Simulation summary

* crystalline SiGe (F-43m) containing 6.25 Be_Si impurities per hundred Si sites (1.5×10²¹ cm⁻³), ordered alloy, periodically repeated neutral dopants, lattice constants fixed at the undoped r2SCAN values, no SOC: LAK on r2SCAN geometries (remark: the same calculation in HSE06 missed its lab check) Drude effective mass for an equal density of holes in the rigid bands of the undoped host 0.405 m_0, bare plasma frequency ωp of the pristine host under rigid-band p-type doping to the same carrier density 3.16 eV
* cubic ZnS (F-43m) containing 8.0×10²⁰ cm⁻³ substitutional I on S sites (3.12% site fraction), neutral dopants on a regular lattice, r2SCAN cell of the dopant-free crystal, SOC off: TASK on r2SCAN geometries (remark: the same calculation in HSE06 missed its lab check; the sampled k-points may miss some valleys) shift of the absorption edge to higher energy in the dopant-free host with the same number of extra electrons in jellium 0.941 eV, optical effective mass of the undoped host with the same number of electrons added in a jellium background 0.483 m_0, unscreened plasma energy ħω_p of the undoped host at the same electron density in jellium 1.51 eV
* HfSiO4 (space group I41/amd), N on O's site next to Y on Hf's site, charge 0, spin 1, about Cs symmetry, nucleus: O with 1 Si at 1.60 Å and 2 Hf at 2.12 to 2.27 Å, 2.7 Å from the atom with the most spin, mean of 2 alike: r2SCAN on HSE06 geometries (remark: in a test radical the isotropic part was over 25% off the all-electron value) isotropic ¹⁷O hyperfine constant A_iso -2.51 MHz, anisotropic ¹⁷O hyperfine coupling constant b (A∥ = a + 2b) -3.51 MHz
* short-circuited metal-insulator-metal stack (metal: Mo(110), insulator: wurtzite Al0.67Sc0.33N(0001)), 8 cation planes thick, ordered alloy with zigzag chains of the rarer cation, bcc Mo strained to fit the film, abrupt single-domain model, with 1/3 H added for each outermost cation at its top interface: r2SCAN+rVV10 (remark: not checked against measurements; such voltages were far off in lab checks, mostly with the wrong sign) built-in voltage (ΦBn,top − ΦBn,bottom)/q at D = 0 -0.01 V
* InP (F-43m) with B replacing 1.56% of the In atoms (3.1×10²⁰ cm⁻³), periodic impurity array (q = 0), undoped r2SCAN+rVV10 latt. params., w/o SOC: TASK on r2SCAN geometries (remark: not checked against measurements) impurity scattering potential for electrons (rms matrix element times cell volume) at q = 0.93 Å⁻¹ and 0.88 eV from the conduction band edge 250 eV Å³
* bare TiN(100) surface, reaction RuCp2 → Ru(C5H5)* + C5H5* (dissociative adsorption), 1.16 nm² simulation cell: rev-vdW-DF2//r2SCAN+rVV10 (remark: r2SCAN+rVV10 missed its lab check on barriers; a barrierless path may exist; a higher saddle may lie on the way; the saddle covers only a later part of the step; the saddle covers only part of the step) reverse reaction barrier 0.28 eV
* Al2O3 on In0.5Ga0.5As(110), added F atom (bonded to 1 Al at 1.83 Å and 1 Ga at 2.02 Å with an angle of 147°; 0.3 Å into the amorphous Al2O3 from the interface) at a Ga dangling bond (backed by three As) with added F (charge 0; 0.6 Å into the In0.5Ga0.5As from the interface) in a stack: PBEsol ΔSCF on HSE06 geometries (remark: atoms' shifts narrowly missed their lab check; one small model of the interface; the alloy is an ordered stand-in) fluorine 1s core-electron binding energy (ref. In0.5Ga0.5As VBM, single-line experimental calibration) 685.52 eV
* ruthenium at the coincidence-lattice interface of iridium (111) with the tantalum-terminated (0001) face of WC-type TaN, 1.02 nm² of interface per solute atom, surface cell ratio 16:13, relative rotation 13.9°, residual TaN strain 2.7% / 2.7%: RPBE (remark: the same calculation in r2SCAN missed its lab check; an idealized interface, with no sites tried inside the TaN; the conductor would break within itself first) Rice-Wang ΔW_sep per solute, solute retained on the cleaved Ir surface (< 0 embrittling) -0.13 eV
* bilayer of SnSSe (S-Sn-Se from the bottom) on SnSSe (Se-Sn-S from the bottom) sliding from AcB CaB to AcB AbC stacking, stacking listed bottom to top, anions in uppercase: rev-vdW-DF2 (remark: the same calculation in r2SCAN+rVV10 missed its lab check; sensitive to the choice of valence shells) shear DW width (FK model) 3.15 nm
* interfacial C in the Ir(111)/N-TiN(111) coincidence interface (N-terminated TiN), 1.02 nm² of interface per solute atom, surface cell ratio 16:13, relative rotation 13.9°, residual TiN strain 0.8% / 0.8%: DFT-PBEsol (remark: the same calculation in r2SCAN missed its lab check; an idealized interface, with no sites tried inside the TiN) Rice-Wang ΔW_sep per solute, solute retained on the cleaved Ir surface (< 0 embrittling) -0.50 eV
* monoclinic Ga2O3, Sr substitutional on Ga, charge +1, spin 1, on the Ga site with 6 O at a mean 2.00 Å, about Cs symmetry, nucleus: Ga with 6 O at 1.93 to 2.07 Å, 2.07 Å from the atom with the most spin, mean of 2 alike: hybrid DFT (HSE06) (remark: a lower, rearranged state exists; the isotropic part lacks core polarization) smallest-magnitude principal value of the ⁶⁹Ga hyperfine tensor -16.5 MHz, middle principal value of A(⁶⁹Ga) by magnitude -17.2 MHz, principal value of A(⁶⁹Ga) with the greatest magnitude -17.5 MHz
* low-density amorphous InGaZnO4 (5.53 g/cm³), O atom (bonded to 1 In and 3 Zn; 3.05 Å from the defect) at two interstitial H from a split H2 (charge 0; as one H on metal and a hydroxyl; the metals nearest to either H are Zn at 1.7 Å, Zn at 1.7 Å, Zn at 2.3 Å, Ga at 2.4 Å and Ga at 2.6 Å): DFT (r2SCAN) (remark: such values missed their lab check; a learned potential made the glass) oxygen-17 quadrupolar coupling C_Q 2.65 MHz, electric-field-gradient (EFG) asymmetry η 0.21
* ZrO2:Ce (Pca2₁, Ce on 12.5% of cation sites), (001) film, -2% biaxial strain, Zr28Ce4O64 SQS cell, homogeneous polarization switching via Pbcm with O crossing the cation planes: DFT (LDA) (remark: not checked against measurements) energy offset of the reversed-polarization state from the starting state, without dopant migration 0.0 meV per formula unit, spontaneous polarization Ps (half the switched charge along c) 73.1 μC/cm2
* gaseous GeMe(NH2), name: amido(methyl)germanium: G0W0@ωB97X-D3(BJ)//ωB97X-D3(BJ) negative of the energy of occupied level 1 relative to vacuum, counted from the highest, degenerate levels grouped 8.6 eV, negative of the energy of occupied level 2 relative to vacuum, counted from the highest, degenerate levels grouped 10.2 eV, negative of the energy of occupied level 3 relative to vacuum, counted from the highest, degenerate levels grouped 11.9 eV, negative of the energy of occupied level 4 relative to vacuum, counted from the highest, degenerate levels grouped 14.0 eV, negative of the energy of occupied level 5 relative to vacuum, counted from the highest, degenerate levels grouped 16.6 eV, negative of the energy of occupied level 6 relative to vacuum, counted from the highest, degenerate levels grouped 16.7 eV
* α-cristobalite SiO2(101) with 4.9 single silanols per nm², reaction O-H* + BCl3 + pyridine → O-BCl2* + pyridine·HCl (first ligand exchange), 1.63 nm² cell: r2SCAN+rVV10 (remark: the saddle covers only a later part of the step) change in the slab's outward dipole per supercell on going from the initial surface to the saddle point 0.30 e Å, Hirshfeld charge on the reacting O atom in the transition state -0.27 e, Hirshfeld charge on the reacting H atom in the transition state 0.10 e, Hirshfeld charge on the reacting B atom in the transition state 0.19 e, Hirshfeld charge on the reacting Cl atom in the transition state -0.19 e
* Ru-decorated Σ3(111)/[1-10] coherent twin GB in fcc-Rh, substitutional solute on the Rh site, 1.33 atoms nm⁻²: r2SCAN + Landauer transport (remark: this method missed its lab check on pure metals' clean boundaries; the solute hardly binds there; the solute's site lies off the boundary plane; may not be converged) increase in resistance-area product over the clean boundary 0.0127 fΩ m², RA product 0.0864 fΩ m², mean electron reflectivity 16.1 %, area-normalised Landauer conductance, G/A 1.858 ×10¹⁵ S/m²
* ZrO2 (polar orthorhombic Pca2₁) doped with La on 6.25% of the cation sublattice and charge-balanced by vacancies on 1.56% of O sites, (111) thin film, in-plane biaxial strain -2%, one Zr30La2O63 quasirandom supercell, homogeneous ferroelectric switching with the path passing through the tetragonal polymorph: HSE06 on r2SCAN+rVV10 geometries (remark: not checked against measurements; the tetragonal structure is distorted; the reversed state isn't stable) barrier height to the tetragonal (t) phase 4.8 meV per formula unit
* H-covered Si0.5Ge0.5(100) surface (2×1, 1 H on each dimer atom), etch step (*Ge)(*Si)Ge(OH)2 + H2O(g) → (*Ge)Ge(OH)3 + *SiH (H2O breaking the Ge-Si back bond; once the site has reacted with 1 H2O), at the Ge initially bonded to O at 1.79 and 1.80 Å, Si at 2.40 Å and Ge at 2.44 Å, breaking its 2.40 Å bond, 1.22 nm² cell: transition-state theory on HSE06-D3(BJ)//r2SCAN+rVV10 with a ωB97M-V cluster correction (remark: r2SCAN+rVV10 missed its lab check on barriers; one random arrangement of the alloy) log10 of the reaction rate per free site in s⁻¹ from the gas phase at 1 Torr and 25 °C -21.0, log10 of the reaction rate per free site in s⁻¹ from the gas phase at 1 Torr and 250 °C -11.2, log10 of the reaction rate per free site in s⁻¹ from the gas phase at 1 Torr and 600 °C -5.8, log base 10 of the per-second reaction rate constant of the adsorbed species at 25 °C -17.1, log base 10 of the per-second reaction rate constant of the adsorbed species at 250 °C -4.6, log base 10 of the per-second reaction rate constant of the adsorbed species at 600 °C 2.1
* amorphous indium-zinc oxide (1:3 In:Zn), H atom (neighbours Zn at 1.62 Å (which has 3 O), In at 1.97 Å (6 O); nearest O at 2.52 and 2.67 Å) at an O vacancy holding one H (charge 0; as H on metal; the missing O was bonded to 2 In and 2 Zn; nearest metals In at 2.0 Å, Zn at 2.1 Å, Zn at 2.3 Å, In at 2.6 Å and Zn at 2.7 Å): LAK on r2SCAN geometries (remark: a learned potential made the glass; it may ionize in a larger cell; this form is never the stable one in HSE06) s-orbital spin population in the atom's PAW sphere 0.003 electrons
* near-interface Si dangling bond with three O back-bonds at SiO2/Si-strained Si0.75Ge0.25(110), 4.3 Å into the amorphous SiO2 from interface 2, total charge 0, reaction: Si-H → bare Si + H on a nearby anion: RPBE + transition-state theory with a kT/h prefactor (remark: one path at one site in one model; the same calculation in HSE06 missed its lab check) base-10 logarithm of the zero-point-corrected forward rate in s⁻¹ at 125 °C -29.8, base-10 logarithm of the zero-point-corrected forward rate in s⁻¹ at 400 °C -12.1
* amorphous In-Ga-Zn-O (In:Ga:Zn = 2:1:3), O atom (neighbours Zn at 1.95 Å (which has 4 O), In at 2.12 Å (6 O), In at 2.22 Å (6 O), Zn at 2.26 Å (6 O)), quenched, defect-free, sample ID 3, 1 eV broadening applied, energy calibrant: measured ZnO peak: LAK with a full core hole on r2SCAN geometries (remark: not checked against measurements; a learned potential made the glass) absolute height of the 1st of 3 peaks in the oxygen K-edge absorption spectrum 0.98 Mb, σ_abs at O K-edge peak 2 of 3 0.72 Mb, oxygen K-edge X-ray absorption cross section at peak 3 of 3 0.34 Mb
* the aqueous cleavage of the Si-Si bond of Si(SiH3)2F-SiH3 (a cluster model of silicon) by acid hydrolysis with H3O⁺, 3 further explicit waters, etchant at 1 mol/L, an alternative to the lowest path found, direct path with no adduct: LC-ωPBE-D3(BJ)/SMD//B3LYP-D4 (remark: this method missed its lab check; probably too high, as the hydronium must stay beside the bond) Gibbs free energy barrier at 25 °C (largest rise from the reactants or any preceding minimum) 178.4 kJ mol⁻¹
* ordered In0.5Al0.5P (space group #115), interstitial Ni atom: DD-RSH-CAM (remark: a lower state may be missing; less sure for a partly filled d or f shell; this method missed its lab check) (2+/+) double donor level above the valence band 0.78 eV, (2+/+) double donor level below the conduction band 1.59 eV
* the reactant complex of the gas-phase ligand exchange Ga(CH3)2F + Al(CH3)3 → Ga(CH3)3 + Al(CH3)2F, singlet: PBE0-D3(BJ)//ωB97X-D3(BJ) (remark: not checked against measurements) 298 K enthalpy referenced to the isolated reactants -57.3 kJ mol⁻¹
* Al1 Os1 (space group #221), self-supporting film (orientation (100), thickness 0.75 nm), thickness 5 atomic layers, two Al-terminated surfaces, T = 300 K, I ∥ [011]: PBEsol on rescaled r2SCAN geometries (remark: not checked against measurements) ballistic conductance divided by width (Gb/W) 5.52 G₀/nm, Sharvin conductance per unit area 0.572 ×10¹⁵ S/m², Sharvin conductance per unit area relative to the bulk value 0.417, conductivity relative to bulk at the same constant relaxation time 0.416
* the gas-phase dissociative ionization e⁻ + MgPhCl → MgPh⁺ + Cl + 2 e⁻: B2GP-PLYP-D3(BJ)//ωB97X-D3(BJ) (remark: not checked against measurements) 0 K thermochemical limit for the reaction 11.33 eV
* gaseous GeMe2Br, name: bromodimethylgermanium: binary-encounter-Bethe (BEB) theory on G0W0 levels//ωB97X-D3(BJ) (remark: not checked against measurements) total ionisation cross section σ_ion for 10 eV electrons 0.273 Å², total ionisation cross section σ_ion for 12 eV electrons 1.15 Å², total ionisation cross section σ_ion for 15 eV electrons 3.12 Å², total ionisation cross section σ_ion for 20 eV electrons 6.78 Å², total ionisation cross section σ_ion for 30 eV electrons 11.4 Å², total ionisation cross section σ_ion for 50 eV electrons 14.5 Å²
* ferroelectric orthorhombic HfO2, defect pair of a Ti substitutional on Hf and an interstitial H atom, charge +2, spin 1/2, about C1 symmetry, nucleus: Ti with 7 O at 1.89 to 2.43 Å and 1 H at 2.33 Å, part of the defect, 2.07 Å from the atom with the most spin: PBEsol on HSE06 geometries (remark: the electron may be partly the host's own) atomic spin population (Voronoi partitioning) -0.028 electrons
* Sb substituting for one Mo atom at a depth of 2.5 Å in Mo(111): BEEF-vdW on rescaled rev-vdW-DF2 geometries (remark: the same calculation in rev-vdW-DF2 missed its lab check on pure metals) substitution energy of Sb for Mo (Sb referenced to gas-phase SbH3 minus 3/2 H2, Mo to solid Mo) 0.03 eV, segregation energy relative to the equivalent site 5.2 Å below the surface (negative if this site is favored) 0.26 eV
* α-Al2O3 (space group R-3c), C on Al's site next to Zn on Al's site, charge -1, spin 1/2, about C1 symmetry, nucleus: C with 3 O at 1.36 to 1.40 Å, part of the defect and with the most spin: hybrid DFT (HSE06) isotropic ¹³C hyperfine coupling constant 379 MHz, dipolar part of the ¹³C hyperfine interaction, (A∥ − A_iso)/2 79.7 MHz, atomic spin population (Voronoi partitioning) 0.673 electrons, s-orbital spin population in the atom's PAW sphere 0.062 electrons, p contribution to the site's PAW-sphere spin magnetisation 0.395 electrons
* amorphous Al2O3 between Mo(110) electrodes, Al atom (bonded to 2 O at 1.88 Å and 4 Mo at 2.66 to 3.09 Å; 2.2 Å into the amorphous Al2O3 from the electrode's outer plane) in a stack: PBEsol ΔSCF on r2SCAN geometries (remark: atoms' shifts narrowly missed their lab check; one small model of the interface; the stack has a lower, rebuilt form; the shift's zero is unsure by a few tenths of an eV; the frozen core made Al's shifts 12% off in test molecules) Al 2p BE shift (reference: mean peak position in amorphous Al2O3, 3–5.5 Å from the metal) -1.28 eV, initial-state Al 2p CLS relative to the average line 3 to 5.5 Å into the amorphous Al2O3 from the metal 0.01 eV, screening contribution to the Al 2p binding energy shift relative to the average at 3–5.5 Å from the metal in amorphous Al2O3 -1.29 eV
* single-atom W adsorbate on free-standing monolayer 2H-WSe2 at −2% biaxial strain: r2SCAN+rVV10+SOC (remark: the same atoms are lower as another defect; such values missed their lab check) (+/0) donor level above the valence band 0.07 eV, (+/0) donor level below the conduction band 1.35 eV, ε(+1/0) vs. vacuum -4.96 eV